Calculated properties

Crystal; Case; Functional; Remark; Result
organosilicate glass (SiCOH) with one methyl group to each Si (modelled as Si22C22O33H66); reaction Si-CH3 + NH3 → Si-NH2 + CH4 of one molecule with one Si-CH3 bond, lowest found in a search over such bonds; r2SCAN on r2SCAN+rVV10 geometries; "the same calculation in r2SCAN+rVV10 missed its lab check on reaction energies; the glass is a bond-switching model"; reaction energy ΔE (from the isolated molecule and bare glass, byproduct released as gas, negative if favorable) -0.84 eV
H-terminated Si(001)-(2×1) except at the reaction site; reaction F* + H* → HF(g) (recombinative desorption) at the two atoms of one dimer (Ge-F and Ge-H), 2.36 nm² slab cell; HSE06-D3(BJ)//r2SCAN+rVV10; not checked against measurements; "energy change of reaction, final state = separated products 1.72 eV; surface reaction energy excluding product desorption 1.44 eV; desorption energy of the volatile product 0.28 eV"
HCl* + O* → OH* + Cl* on an Al/Ir-terminated IrAl(110) slab; -; RPBE//rev-vdW-DF2; not checked against measurements; reaction energy for separately adsorbed reactants and products -0.72 eV
dissociation of adsorbed CH3CHNCH3 into adsorbed CH3CNCH3 and H on Cu(111); -; RPBE//rev-vdW-DF2; not checked against measurements; reaction energy for separately adsorbed reactants and products 0.54 eV
hydrogenated amorphous silicon carbide (SiC:H) with 42% H (modelled as Si40C44H60); reaction Si-C + HF → Si-F + H-C of one molecule with one Si-C bond, lowest found in a search over such bonds; PBE0-D3(BJ) on r2SCAN+rVV10 geometries; "the same calculation in r2SCAN+rVV10 missed its lab check on reaction energies; the glass is a bond-switching model"; ΔE_rxn (vs. free molecule + empty glass, negative = favourable) -1.96 eV
vitreous HfSiO4; reaction Hf-O + H2 → Hf-H + H-O of one molecule with one Hf-O bond, single representative site, r(Hf–O) = 2.24 Å, 6 O on the attacked Hf, 1 Si + 2 Hf on the leaving O, angles to the bond 104°/127°; rev-vdW-DF2 on r2SCAN+rVV10 geometries; "the same calculation in r2SCAN+rVV10 missed its lab check on reaction energies; a learned potential made the glass; other bonds change too; the search is unsure in glasses with a metal; the attacked bond doesn't fully break"; ΔE_rxn (vs. free molecule + empty glass, negative = favourable) 1.47 eV
NO(a) → N(a) + O(a) dissociation step on the Si-terminated TaSi2(10-12) facet; -; optB88-vdW//rev-vdW-DF2; "not checked against measurements; the surface itself rearranges"; reaction energy for separately adsorbed reactants and products -3.43 eV
dissociation of adsorbed CH3CH2OH into adsorbed CH3CHOH and H on Ru(0001); -; r2SCAN+rVV10//rev-vdW-DF2; not checked against measurements; reaction energy for separately adsorbed reactants and products -0.31 eV
amorphous InGaZnO4 with 6.9 OH/nm²; "reaction HfCl4 → HfCl3* + Cl* at a full inhibitor layer of (dimethylamino)trimethylsilane (bound by SiMe3(NMe2) + H* → SiC3H9* + C2H7N; 3.4 per nm²), lateral cell area: 1.16 nm²"; ωB97M-V//r2SCAN+rVV10; "not checked against measurements; one patch of a glass that a learned potential made; the slab has a lower form"; ΔE_rxn (separated reactants → adsorbed products) 0.33 eV
the reaction SiHF3* → SiHF2* + F* on Si-terminated PtSi(011) (axes b < a < c); -; optB88-vdW//rev-vdW-DF2; not checked against measurements; reaction energy for separately adsorbed reactants and products -0.93 eV
organosilicate glass (SiCOH) with CH2 as a quarter of its bridges (modelled as Si32C16O48H32); reaction Si-O + H2O → Si-OH + H-O of one molecule with one Si-O bond, at one 1.63 Å bond picked for a low transition state, with the attacked Si bonded to 4 O, and the leaving O to 2 Si at an angle of 134° to the bond; r2SCAN on r2SCAN+rVV10 geometries; "the same calculation in r2SCAN+rVV10 missed its lab check on reaction energies; the glass is a bond-switching model"; ΔE_rxn (vs. free molecule + empty glass, negative = favourable) 0.18 eV
dissociation of adsorbed CH3CHCH3 into CH3CCH3* and H* on Al-terminated Al3Ti(110); -; r2SCAN+rVV10//rev-vdW-DF2; not checked against measurements; reaction energy for separately adsorbed reactants and products 0.47 eV
hydroxylated (-111) surface of monoclinic HfO2 with terminal and bridging OH coverages of 2.3 and 2.3 nm⁻², respectively; reaction OH* + aniline → NHPh* + H2O, lateral cell area: 1.31 nm²; ωB97M-V//r2SCAN+rVV10; not checked against measurements; "ΔE_rxn (separated reactants → adsorbed products) -0.96 eV; E(separated products) − E(separated reactants) 0.16 eV; ΔE_des (gaseous product) 1.12 eV"
reaction AlH2(Cp)* → AlH(Cp)* + H* on Al/Rh-terminated RhAl(110); -; r2SCAN+rVV10//rev-vdW-DF2; this method puts whole depositions too far uphill; reaction energy for separately adsorbed reactants and products 0.01 eV
reaction TiCpNCl* → TiCpCl* + N* on N/Ti-terminated TiN(100); -; r2SCAN+rVV10//rev-vdW-DF2; this method puts whole depositions too far uphill; reaction energy for separately adsorbed reactants and products 2.51 eV
porous OSG low-k dielectric (SiCOH) with Si:CH3 = 3:2 (represented by Si27C18O45H54); reaction Si-CH3 + HCl → Si-Cl + CH4 of one molecule with one Si-CH3 bond, attack on Si bonded to 3 O and 1 C, cleaving one 1.84 Å bond to C that carries 3 H and 1 Si, at 110°, 111° and 111° to that bond, site chosen for low product energy; PBE0-D3(BJ) on r2SCAN+rVV10 geometries; "the same calculation in r2SCAN+rVV10 missed its lab check on reaction energies; the glass is a bond-switching model"; reaction energy ΔE (from the isolated molecule and bare glass, byproduct released as gas, negative if favorable) -1.03 eV
reaction Ni(iPr-dad)2* → Ni(CH3CH(CH3)NCHCHNC(CH3)CH3)(iPr-dad)* + H* on Ni/Si-terminated NiSi(111); iPr-dad: 1,4-diisopropyl-1,4-diazabutadiene; optB88-vdW//rev-vdW-DF2; this method puts whole depositions too far uphill; reaction energy for separately adsorbed reactants and products -2.48 eV
silanol-terminated SiO2(101) in the α-cristobalite structure, α_OH = 4.9 OH/nm² (single silanols only); "reaction O-Hf(OMe)3* → O-HfH(OMe)2* + H2C=O (β-hydride elimination; following O-H* + Hf(OMe)4 → O-Hf(OMe)3* + MeOH; the grafted Hf is bonded to one O and one OH of the surface), 1.63 nm² slab cell"; rev-vdW-DF2//r2SCAN+rVV10; not checked against measurements; "energy change of reaction, final state = separated products 2.91 eV; surface reaction energy excluding product desorption 2.27 eV; desorption energy of the volatile product 0.64 eV"
amorphous Si3N4 with 4.3×10¹⁴ cm⁻² NH2 and 4.3×10¹⁴ cm⁻² NH; "reaction N-H* + MoCl5 → N-MoCl4* + HCl at a full inhibitor layer of butylamine (bound by BuNH2 → C4H11N*; 1.7 per nm²), lateral cell area: 1.16 nm²"; optB88-vdW//r2SCAN+rVV10; "not checked against measurements; its edge-sharing tetrahedra may be unusually reactive; one patch of a glass that a learned potential made; the separated products may be too high; the slab has a lower form"; E(separated products) − E(separated reactants) -1.35 eV
disordered RuO2 layer on Ru(0001), with 3.8 OH per nm² (a model of ruthenium's native oxide); "reaction [C2H3O2]* + Ru(tmm)(CO)3 → [C2H3O2]Ru(tmm)(CO)2* + CO (Ru(tmm)(CO)3 = tricarbonyl(trimethylenemethane)ruthenium) at a full inhibitor layer of acetic acid (bound by AcOH + OH* → C2H3O2* + H2O; 3.8 per nm²), 1.57 nm² cell"; rev-vdW-DF2//r2SCAN+rVV10; "not checked against measurements; its electronic state is in doubt; one patch of a glass that a learned potential made"; "ΔE_rxn (separated reactants → adsorbed products) -0.23 eV; E(separated products) − E(separated reactants) 0.95 eV"
surface reaction SiCl2F2* → SiCl2F* + F* on the Si-terminated IrSi(011) surface (axes b < a < c); -; optB88-vdW//rev-vdW-DF2; not checked against measurements; reaction energy for separately adsorbed reactants and products -1.33 eV
hydroxylated monoclinic ZrO2 (-111) surface with a bridging OH density of 4.5 nm⁻²; "reaction O-H* + MoCl5 → O-MoCl4* + HCl at a full inhibitor layer of trimethoxy(propyl)silane (bound by Si(nPr)(OMe)3 + H* → SiC5H13O2* + CH4O; 2.3 per nm²), lateral cell area: 1.33 nm²"; optB88-vdW//r2SCAN+rVV10; "not checked against measurements; a product has no bond to the surface, and might desorb; a surface atom is drawn up, over an unknown barrier; other bonds change too"; "ΔE_rxn (separated reactants → adsorbed products) -0.80 eV; E(separated products) − E(separated reactants) -0.10 eV"
reaction cyclo[CH2CH2CH2CHCHCH]* → chd* + H* on Al-terminated γ-TiAl(110); chd: 1,3-cyclohexadiene; rev-vdW-DF2; not checked against measurements; reaction energy for separately adsorbed reactants and products 0.28 eV
WOCl4* → WOCl3* + Cl* on the Si-terminated tetragonal WSi2(112) surface; -; rev-vdW-DF2; "this method puts whole depositions too far uphill; the surface itself rearranges"; reaction energy for separately adsorbed reactants and products -1.20 eV
BHN(C(CH3)(NCH3))(CH3)* → BN(C(CH3)(NCH3))(CH3)* + H* on the Co(0001) surface; -; r2SCAN+rVV10//rev-vdW-DF2; not checked against measurements; reaction energy for separately adsorbed reactants and products -0.55 eV
Si(CH3)2(OH)(ads) → Si(CH3)2(ads) + OH(ads) on Mo(110); -; RPBE//rev-vdW-DF2; not checked against measurements; reaction energy for separately adsorbed reactants and products -0.09 eV
Si28B24N54C8H10 model of amorphous SiBCN with 8 at.% hydrogen; reaction B-N + H2 → B-H + H-N of one molecule with one B-N bond, at one 1.4 Å bond picked as typical, with the attacked B bonded to 2 N and 1 C, and the leaving N to 1 H, 1 B and 1 Si at angles of 120° and 123° to the bond; rev-vdW-DF2 on r2SCAN+rVV10 geometries; "the same calculation in r2SCAN+rVV10 missed its lab check on reaction energies; the glass is a bond-switching model; this glass's gap and easiest reactions may be those of defects; the attacked bond doesn't fully break"; ΔE_rxn (vs. free molecule + empty glass, negative = favourable) 0.63 eV
fluorinated α-Al2O3(0001) with 15.3 F/nm²; ligand transfer F* + SiCl4 → Cl* + SiFCl3, which hands Cl to a top Al atom (originally bonded to 3 O and 3 F), lateral cell area of 1.37 nm²; ωB97M-V//r2SCAN+rVV10; "not checked against measurements; a surface atom is also pulled from its site"; E(adsorbed products) − E(separated reactants) 1.73 eV
dissociation of adsorbed SiClCH3 into adsorbed CH3 and SiCl on the Si-terminated Mo3Si(110) surface; -; RPBE//rev-vdW-DF2; not checked against measurements; reaction energy for separately adsorbed reactants and products 0.11 eV
the reaction Ta(NH3)Cl5* → Ta(HCl)(NH2)Cl4* on N-terminated ε-TaN(10-11); -; rev-vdW-DF2; this method puts whole depositions too far uphill; reaction energy for separately adsorbed reactants and products 3.08 eV
hydrogen transfer to the surface (SiH3Cl* → SiH2Cl* + H*) on tetragonal MoSi2(112) with Si termination and an initial Si adatom density of 16.9 nm⁻²; simulation cell of 1.24 nm² in the surface plane; RPBE//rev-vdW-DF2; "not checked against measurements; the surface itself rearranges; the layer rearranges into a lower form than its reference; the layer has a lower arrangement that the search missed"; reaction energy for separately adsorbed reactants and products -1.35 eV
W(OH)F4(ads) → WF4(ads) + OH(ads) on W(110); -; RPBE//rev-vdW-DF2; this method puts whole depositions too far uphill; reaction energy for separately adsorbed reactants and products -0.46 eV